wurtzite GaN (P63mc), O on N's site next to a vacancy of N, charge +1, spin 1/2, about Cs symmetry, nucleus: Ga with 3 N at 1.94 to 1.97 Å, 3.12 Å from the atom with the most spin, mean of 2 alike
functional: DD-PBE0 on HSE06 geometries
remark: the isotropic part lacks core polarization
gallium-69 contact hyperfine constant: 626 MHz
⁶⁹Ga anisotropic hyperfine parameter b (A∥ = a + 2b): 31.2 MHz